Simulation summary

We ran DFT (LDA) on TaMo3N4 (P2/m) (+2.25% uniaxial strain along [001]) and found that its density of states within about 0.2 eV of the Fermi energy is 0.505 states/eV per atom.

When GeSc4Te7 (P-3m1) is calculated with HSEsol, the calculated band-gap energy is 1.07 eV.

We ran PBE+U on Ti2CrNiO6 (R3) and found that its maximum spin magnetic moment on a single atom is 3.290 Bohr magnetons.

When lautite (CuAsS) (Pnma) (+0.75% biaxial strain in the (001) plane) is calculated with DFT-PBEsol, the density of states within about 0.4 eV of the Fermi energy is 0.111 states/eV per atom, the strain-induced change in total energy is 0.546 meV/atom and the mean in-plane stress σ∥ (positive = tensile) is 0.677 GPa.

We ran HSE06@PBE on KBe2BO3Cl2 (R32) and found that its calculated minimum direct band gap is 7.084 eV.

We ran DFT-r2SCAN on WMoO6 (Imma) (strained +3.6% in shear between [010] and [001]) and found that its average nearest-neighbor distance is 1.811 Å, its shortest bond length from Mo to its first coordination sphere is 1.719 Å and its maximum first-shell Mo–neighbour separation r_max is 1.898 Å.

We ran rigid-ion Morse (force field) on BaSrZr2O6 (P4/mmm) (under biaxial strain of +2.4% in the (001) plane) and found that its strain-induced change in total energy is 20.61 meV/atom and its mean in-plane stress σ∥ (positive = tensile) is 8.845 GPa.

When HfNb3S8 (P-3m1) is calculated with DFT-r2SCAN, the density of states within about 0.4 eV of the Fermi energy is 0.431 states/eV per atom.

Experiment gives unstrained MnS (α, Fm-3m) a density of 3.99 g/cm³ (pycnometry). When MnS (R-3m) (under biaxial strain of -1.6% in the (0001) plane) is calculated with DFT-PBEsol, the unit cell dimension a is 3.515 Å, the c lattice constant is 8.782 Å, the crystallographic density Dx is 4.612 g/cm^3, the average nearest-neighbor distance is 2.502 Å, the shortest bond length from Mn to its first coordination sphere is 2.502 Å and the maximum first-shell Mn–neighbour separation r_max is 2.502 Å.

We ran MACE-MPA-0 (machine-learned potential) on CsKFe4As4 (Cmmm) (-0.75% uniaxial strain along [100]) and found that its volume per atom is 20.9 Å³/atom.

When SnSi3 (Pmma) (on the lattice of GeSi3) is calculated with WC, the calculated band-gap energy is 0.00 eV.

When Cs2SnBr3I3 (Fmm2) is calculated with DFT-PBE, the maximum first-shell Br–neighbour separation r_max is 2.677 Å.

When Hf2NbTi3C6 (C2/m) is calculated with WC, the calculated band-gap energy is 0.00 eV.

When Li3Ni3TiO8 (C2/c) is calculated with DFT-r2SCAN, the maximum spin magnetic moment on a single atom is 1.630 Bohr magnetons.

We ran DFT-r2SCAN on Ti3SiO8 (C2/m) ((001) plane strained biaxially by +2%, remaining dimensions unchanged) and found that its calculated band-gap energy is 1.89 eV.

We ran DFT-r2SCAN on Ga5Al3N8 (P3m1) and found that its calculated band-gap energy is 2.97 eV.

We ran RPBE+D3 on Al2AsSb (P-4m2) and found that its elastic stiffness coefficient c13 is 45.12 GPa, its elastic stiffness coefficient c33 is 91.03 GPa, its elastic stiffness coefficient c44 is 44.11 GPa, its Hill-averaged Poisson ratio is 0.262, its Vickers hardness predicted by an empirical model is 5.158 GPa and its longitudinal wave velocity of the polycrystalline aggregate is 5.181 km/s.

When CoZnO2 (P3m1) (under biaxial strain of +1.2% in the (0001) plane) is calculated with DFT-PBEsol (remark: doubtful), the density of states within about 0.4 eV of the Fermi energy is 0.531 states/eV per atom and the spin polarisation near the Fermi level is -80.34 %.

When HfTiB4 (P6/mmm) is calculated with WC, the density of states within about 0.2 eV of the Fermi energy is 0.124 states/eV per atom.

We ran DFT (LDA) on CrCoSeTe (P3m1) and found that its density of states within about 0.2 eV of the Fermi energy is 0.970 states/eV per atom, its ⟨vF⟩ is 2.393 10⁵ m/s, its spin polarisation near the Fermi level is -13.72 % and its maximum spin magnetic moment on a single atom is 3.102 Bohr magnetons.

When NbReSi4 (C2/m) (under biaxial strain of +2.4% in the (001) plane) is calculated with DFT-PBE, the density of states within about 0.2 eV of the Fermi energy is 0.224 states/eV per atom, the strain-induced change in total energy is 20.99 meV/atom and the mean in-plane stress σ∥ (positive = tensile) is 9.757 GPa.

When Al8BC5 (R-3m) (+1.6% uniaxial strain along [0001]) is calculated with DFT-PBEsol, the mean lateral strain ε_lat is -0.262 %.

We ran DFT-PBEsol on YGaN2 (R-3m) and found that its elastic stiffness coefficient c13 is 100.3 GPa, its elastic stiffness coefficient c33 is 345.0 GPa, its elastic stiffness coefficient c44 is 62.28 GPa, its Hill-averaged Poisson ratio is 0.385, its longitudinal wave velocity of the polycrystalline aggregate is 6.149 km/s and its transverse sound velocity vt of the polycrystalline aggregate is 2.655 km/s.

When Ti2NbTa2C5 (R3m) (under biaxial strain of +0.5% in the (10-10) plane) is calculated with MACE-MPA-0 (machine-learned potential), the strain-induced change in total energy is 1.063 meV/atom and the mean in-plane stress σ∥ (positive = tensile) is 3.118 GPa.

When L10 FeNi (P4/mmm) is calculated with vdW-DF-cx, the formation energy per atom is -0.06 eV atom⁻¹.

We ran DFT-PBE on TiBiFe2O6 (R3) (remark: not the ground state) and found that its magnetic moment is 0.90 μ_B/atom.

When Ba2ZrTiO6 (P4/mmm) (strained +2.4% in shear between [100] and [001]) is calculated with DFT-PBE, the orientationally averaged effective hole mass (harmonic average) is 1.196 m0.

We ran SCAN on WReS3Te (P3m1) and found that its magnetic moment is 0.09 μ_B/atom.

We ran DFT-PBE on Pb4S3Se (Imma) and found that its electron effective mass m* is 0.14 m0.

As measured, unstrained Ag (Fm-3m) has a band gap of 0 eV (a metal, no gap). We ran SCC-DFTB (tight binding) on 4H-Ag (uniaxially strained by +1.5% along [1-100]) and found that its calculated band-gap energy is 0.00 eV.

We ran r2SCAN+D3(BJ) on ScAl3O6 (R-3) (remark: doubtful: it includes the strain energy of another functional's geometry) and found that its formation energy per atom is -3.36 eV atom⁻¹.

We ran HSE06@PBE on CdZnF4 (Cmmm) and found that its calculated minimum direct band gap is 5.367 eV.